Simulation summary

Compound; Space group; Case; Theory; Result
MnTi3O8; Cmmm, #65; -; r²SCAN+U; "shear modulus 121 GPa; Young's modulus 311 GPa"
Au3Ta7O19; P63/m, #176; -; HSE06 hybrid DFT; formation energy -2.4 eV per atom
Cu18Au6TlTe; Amm2, #38; -; r2SCAN meta-GGA; formation energy 0.0 eV per atom
ScZnPO; R-3m; interstitial H; the study of a defect (r²SCAN, against HSE06's band edges); "defect's formation energy in mid-gap, under the growth that favours it 0.87 eV; formation energy of interstitial H⁺ at the valence-band top 1.69 eV"
Na2BeSiSe4; C2/c; (112) surface; r2SCAN meta-GGA; surface energy 0.2 J/m²
Hf2TiN; Immm; (010) surface; r2SCAN meta-GGA; work function 3.4 eV
Ba2InPaO6; R-3; -; r2SCAN meta-GGA; magnetic moment 0.0 μB per atom
Mg3MoN4; Pmn21, #31; -; the study of doping limits (r²SCAN, against HSE06's band edges); "p-type doping limit above the valence-band top 1.17 eV; n-type doping limit below the conduction-band bottom 0.00 eV; lower doping limit 0.00 eV"
cubic pyrochlore Ca2Ta2O7; -; -; r²SCAN+rVV10; magnetic moment 0.0 μB per atom
ZrTa2C3; P63/mmc, #194; -; r2SCAN meta-GGA; volume 12 Å³ per atom
Ca2LaAgAsBr5; P-3m1, #164; neutral Va_Br defect, Br-rich regime; r²SCAN+rVV10; formation energy 4.1 eV
Li2SrBr4(110); Imma, #74; -; r2SCAN meta-GGA; surface energy 0.2 J/m²
Cu2NiSi(114); I-4m2, #119; spin-restricted; r2SCAN meta-GGA; work function 4.8 eV
Na6Ca4(O2)(SO4)6; P1, #1; -; r2SCAN meta-GGA; "density 2.82 g/cm³; cohesive energy 4.67 eV/atom"
Cs5RbPtTe2; Pm, #6; -; r²SCAN+rVV10; volume 46 Å³ per atom
hexagonal WC; -; neutral Va_C defect; r2SCAN meta-GGA; change of the net moment by a vacancy 0.00 μB